Calculated properties

PBEsol predicts that the (010) facet of Ge3S2Se3Sn2 [Cm] (5.9 Å thick layer) has an average nearest-neighbor distance ⟨d_NN⟩ of 2.485 Å, a film thickness t from the outermost nuclear positions of 4.104 Å and a minimum atomic pair distance r_min of 2.217 Å.